TiPd4Al (space group C2/m)
functional: r2SCAN
plasma frequency: 4.32 eV
rms Fermi velocity: 4.71 ×10⁵ m/s
resistivity times mean free path: 13.4 ×10⁻¹⁶ Ω m²
lowest plasma frequency: 3.76 eV
highest plasma frequency: 5.04 eV
resistivity times mean free path along best axis: 10.4 ×10⁻¹⁶ Ω m²